Formula	Symmetry	Case	Theory	Remark	Result
vacuum-separated HfO2 (100) slab containing 8 cation planes and constructed from the tetragonal structure (space group P42/nmc)	-	indexed on a 3.6 × 3.6 × 5.2 Å cell, with 4 H2O taken up on each face per 37 Å² cell	r²SCAN+rVV10	not checked against measurements; it may have no barrier to the lower form; some molecules are loosely bound and turn easily; sensitive to the arrangement of H; only metastable	magnitude of the vacuum-level offset between the two faces 0.58 eV
wurtzite ZnO	-	copper-vacancy pair (CuZn–VZn), charge -2, spin 1/2, about Cs symmetry, nucleus: O with 4 Zn at 1.96 to 1.99 Å, 4.87 Å from the atom with the most spin, mean of 2 alike	r²SCAN on HSE06 geometries	in a test radical the isotropic part was over 25% off the all-electron value	a_iso(¹⁷O) -1.50 MHz; uniaxial hyperfine constant b of the oxygen-17 nucleus (A∥ = a + 2b) -0.63 MHz
the reaction SiHBr3* → SiBr3* + H* on Si-terminated C54-TiSi2(111)	-	-	harmonic transition-state theory on RPBE//rev-vdW-DF2	no saddle, as the path falls straight to the products; the reactant is unbound in this method, so this means little	log10 of the forward rate constant in s⁻¹ at 200 °C 10.8; log10 of the forward rate constant in s⁻¹ at 300 °C 11.1; log10 of the forward rate constant in s⁻¹ at 400 °C 11.3
Br/Cu(100) with 3.9 Br atoms nm⁻² adsorbed on the originally clean surface	-	removal of one surface atom as CuBr2(g), 1.01 nm² cell	r²SCAN+rVV10	not checked against measurements; an upper bound	removal energy at the easiest site found, with any ligands taken from the surface 5.47 eV
a-Si3N4 surface bearing 4.3 NH2 groups and 4.3 NH groups per nm²	-	reaction N-H* + Mo(NtBu)2(NMe2)2 → N-Mo(NtBu)2(NMe2)* + HNMe2 (Mo(NtBu)2(NMe2)2 = bis(tert-butylimido)bis(dimethylamido)molybdenum) at a full inhibitor layer of acetylacetone (enol) (bound by Hacac + NH2* → C5H7O2* + NH3; 3.4 per nm²), less one molecule per cell,, 1.16 nm² cell, gas at 10 Pa	transition-state theory on HSE06-D3(BJ)//r²SCAN+rVV10	not checked against measurements; crowded by its periodic images; from a constrained structure, not a true saddle; its edge-sharing tetrahedra may be unusually reactive; one patch of a glass that a learned potential made; the slab has a lower form; with estimated vibrations	log10 of the net rate per site in s⁻¹ at 150 °C, ignoring competing reactions -36.4; log10 of the net rate per site in s⁻¹ at 250 °C, ignoring competing reactions -30.5; log10 of the net rate per site in s⁻¹ at 350 °C, ignoring competing reactions -26.4
substitutional N at the O site in a-InGaZnO with In:Ga:Zn = 2:1:2	-	at an O site originally bonded to Zn at 2.01 Å, In at 2.08 Å, In at 2.19 Å, In at 2.24 Å, Fermi level at the conduction band minimum, against ½N2 and ½O2	HSE06 (relaxed in HSE06)	a learned potential made the glass; not checked against measurements, and a related check on crystals missed; one site in one model	energy of formation for charge state +1 5.08 eV; energy of formation for charge state 0 4.80 eV; energy of formation for charge state -1 3.71 eV
originally adsorbate-free Ge(100) with buckled dimer rows in p(2×2) order, with 1.6 F nm⁻² added by adsorption	-	removal of one surface atom as GeF2(g), 1.28 nm² cell	RPBE//r²SCAN+rVV10	not checked against measurements; an upper bound	removal energy at the easiest site found, with any ligands taken from the surface 1.86 eV
one additional N atom incorporated in an amorphous Ta2N matrix	-	mean over cells, without zero-point energy	PBEsol on rescaled r²SCAN geometries	not checked against measurements; a learned potential made the glass	E_sol (most stable site, per atom, vs. N2 gas) -2.49 eV
monoclinic ZrHfO4	Pc	germanium incorporated on the hafnium sublattice (GeHf), polar orthorhombic phase, Hf and Zr in alternate (001) planes, charge -1, spin 1/2, about C1 symmetry, nucleus: Ge with 3 O at 1.85 to 1.93 Å, part of the defect and with the most spin	PBEsol on HSE06 geometries	this charge is never the stable one; the sign means little, as η is near 1	germanium-73 quadrupole coupling constant (QCC) -24.2 MHz
cubic RuSi	Pm-3m	free-standing (100) slab, 0.73 nm thick,, 5 atomic layers, both faces Si-terminated, 300 K, current along [011]	RPBE on rescaled r²SCAN geometries	not checked against measurements	ballistic conductance per unit width at E − EF = -0.2 eV 7.61 G₀/nm; ballistic conductance per unit width at E − EF = -0.1 eV 8.20 G₀/nm; ballistic conductance per unit width at E − EF = +0.1 eV 7.50 G₀/nm; ballistic conductance per unit width at E − EF = +0.2 eV 7.07 G₀/nm
gaseous GaH3(SMe2)	-	name: (dimethyl sulfide)trihydridogallium	CCSD(T)//ωB97X-D3(BJ)	not checked against measurements; DFT may falsely share the charge between the ion's pieces	adiabatic ionization energy (AIE) with the cation as a loose complex of fragments 8.77 eV
N at the (11-23)[1-100] symmetric tilt grain boundary in hcp Ru	-	one solute atom per 0.83 nm²	DFT-PBEsol	the same calculation in r2SCAN missed its lab check	min E_seg vs. interstitial solute in bulk Ru (E_seg < 0: segregation favored) -1.59 eV